Calculated properties

zinc oxide (space group P63mc, No. 186) by DFT (PBE) => D_calc 5.449 g cm⁻³, average nearest-neighbour interatomic distance 2.004 Å, lattice parameter along the a axis 3.277 Å, unit-cell parameter c 16.00 Å, O-site bond length averaged over the 4 nearest neighbours 2.005 Å [observed: ZnO (zincite, P63mc): density 5.67 g/cm³]
cubic perovskite barium zirconate by DFT (PBE) => D_calc 6.042 g cm⁻³, average nearest-neighbour interatomic distance 2.293 Å, lattice parameter along the a axis 4.236 Å, Zr-site bond length averaged over the 6 nearest neighbours 2.118 Å [observed: density 6.26 g/cm³ (cubic, theoretical (X-ray) density), a = 4.192 Å (cubic perovskite)]
Ni2Ti2GeSi3 (space group Pm, No. 6) by DFT (PBEsol) => D_calc 5.661 g cm⁻³, average nearest-neighbour interatomic distance 2.400 Å, lattice parameter along the a axis 5.890 Å, b-axis lattice constant 2.836 Å, unit-cell parameter c 6.498 Å, lattice angle β of the conventional cell 91.32 degrees
Zr2HfCN2 (space group P3m1) by DFT (PBE) => D_calc 9.012 g cm⁻³, average nearest-neighbour interatomic distance 2.283 Å, lattice parameter along the a axis 3.269 Å, unit-cell parameter c 15.97 Å, Zr-site bond length averaged over the 6 nearest neighbours 2.322 Å
GeTi2SnO6 (space group P4/mmm, No. 123) by DFT (PBEsol) => D_calc 5.493 g cm⁻³, average nearest-neighbour interatomic distance 2.084 Å, lattice parameter along the a axis 3.869 Å, unit-cell parameter c 7.734 Å, Ge-site bond length averaged over the 12 nearest neighbours 2.712 Å
Al2AsSb (space group R3m, No. 160) by DFT (PBEsol) => D_calc 3.996 g cm⁻³, average nearest-neighbour interatomic distance 2.518 Å
K2BrI (space group P4/mmm, No. 123) by DFT (PBE) => D_calc 3.195 g cm⁻³, average nearest-neighbour interatomic distance 3.609 Å, lattice parameter along the a axis 4.200 Å, unit-cell parameter c 8.397 Å, K-site bond length averaged over the 14 nearest neighbours 3.879 Å
WTi2N3 (space group Immm, No. 71) by DFT (PBEsol) => D_calc 9.358 g cm⁻³, average nearest-neighbour interatomic distance 2.100 Å, lattice parameter along the a axis 2.970 Å, b-axis lattice constant 4.233 Å, unit-cell parameter c 9.079 Å, W-site bond length averaged over the 6 nearest neighbours 2.146 Å